Computed values

Task: estimate the HSE06 on r²SCAN+rVV10 geometries result for antipolar orthorhombic (Pbca) ZrO2 with Gd on 6.25% of the cation sites and compensating vacancies on 1.56% of the O sites (clamped to the polar phase's (001) plane at +2% biaxial strain, in its own lowest orientation, one quasi-random Zr30Gd2O63 cell) (remark: not checked against measurements; 4f levels left out).
Answer: highest occupied state relative to that of the polar Pca2_1 film (anion alignment) -0.09 eV and conduction band edge relative to that of the polar Pca21 film, with levels aligned at the anions -0.09 eV

Q: What does HSE06 on r²SCAN+rVV10 geometries give for Al-substituted m-phase ZrO2 (P21/c) with an Al cation fraction of 6.25% and a compensating O-vacancy fraction of 1.56% (polar-phase (001) in-plane lattice, ε_∥ = -2%, this phase in its lowest-energy epitaxial orientation, single quasirandom Zr30Al2O63 supercell) (remark: not checked against measurements)?
A: The highest occupied state relative to that of the polar Pca2_1 film (anion alignment) is -0.07 eV and the conduction band edge relative to that of the polar Pca21 film, with levels aligned at the anions is -0.11 eV.